β-HGaO2 in Pmn21, Sn substituting for Ga, 1 in 8; DFT-PBEsol; substitution energy E_sub: 2.6 eV
perovskite potassium trifluoromagnesate, Cs atom occupying a K lattice site (Cs_K), site fraction 1/7; DFT-PBE; substitution energy E_sub: 0.7 eV
MoGeSi in I4mm, Al substituting for Si, 1 in 9; DFT-PBEsol; substitution energy E_sub: 0.2 eV
β-Si3N4 in P63/m, Ga substituting for Si, 1 in 12; SevenNet-l3i5 (machine-learned potential); substitution energy E_sub: 3.4 eV
C15 HfNi₂, Pd atom occupying a Ni lattice site (Pd_Ni), site fraction 1/16; MACE-MPA-0 (machine-learned potential); substitution energy E_sub: 0.0 eV
GeSi₂C₂Sn in P3m1, Al atom occupying a Si lattice site (Al_Si) (site 2 of 4), site fraction 1/12; optB88-vdW (remark: doubtful: it includes the strain energy of another functional's geometry); substitution energy E_sub: -0.2 eV
magnesium silicon nitride in P3m1, S atom occupying a N lattice site (S_N) (3-fold site), site fraction 1/18; r2SCAN+D3(BJ); substitution energy E_sub: 2.5 eV
Mg3B2O6 in Pnnm, In substituting for Mg (site 2 of 2), 1 in 12; PET-OMat-S (machine-learned potential); substitution energy E_sub: 4.4 eV
NbWS₂Se₂ in P3m1, P atom occupying a S lattice site (P_S) (next to 3 Nb), site fraction 1/8; PBE+D3(BJ); substitution energy E_sub: 2.0 eV
NbW₂C₂N in P3m1, S atom occupying a N lattice site (S_N), site fraction 1/4; BLYP (remark: doubtful: it includes the strain energy of another functional's geometry); substitution energy E_sub: 2.5 eV
HfSn₃O₈ in P2/m, In atom occupying a Sn lattice site (In_Sn) (site 2 of 2), site fraction 1/6; DFT-PBE; substitution energy E_sub: 2.2 eV
InAl3C3 in P-6m2, Pb substituting for In, 1 in 4; DFT-PBEsol; substitution energy E_sub: 0.6 eV